1. LaV2Si2C in P4/mmm, +2.4% shear strain between [100] and [001]: DFT-r2SCAN density of states within about 0.2 eV of the Fermi energy 0.583 states/eV per atom, strain energy Es 3.168 meV per atom, σ_shear 2.725 GPa